First-principles data

Compound; Symmetry; Case; Functional; Remark; Result
RhCo; R-3m; -; LDA; not the ground state; "density of states within about 0.2 eV of the Fermi level 1.589 states/eV per atom; mean Fermi velocity 3.755 10⁵ m/s; spin polarisation near the Fermi level 0.72 %; largest spin moment on one atom 1.215 μB; energy relative to the Cmmm structure -211.7 meV/atom"
TaVSe₅; I4mm, #107; -; LDA; -; density of states within about 0.2 eV of the Fermi level 0.646 states/eV per atom
MoReS2Se2; P-6m2; +1% uniaxial strain along [1-100]; r2SCAN+D3(BJ); -; density of states within about 0.2 eV of the Fermi level 0.407 states/eV per atom
Ag₂NiSn; F-43m, #216; -; LAK; -; "density of states within about 0.2 eV of the Fermi level 0.378 states/eV per atom; mean Fermi velocity 8.924 10⁵ m/s"